First-principles data

DFT-PBEsol gives monoclinic yttrium arsenate (P21/c) a theoretical Eg^dir of 2.332 eV.

vdW-DF-C09 gives monoclinic PtTi4S10 (C2/m) (remark: doubtful: the gap is so narrow that the bands may be crossed or inverted) a theoretical Eg^dir of 0.257 eV.

MS2 predicts that Zn3ScInSe6 (R3) has a theoretical Eg^dir of 1.828 eV.

LDA+U+SOC predicts that tetragonal potassium uranate (I4/mmm) has a theoretical Eg^dir of 2.841 eV.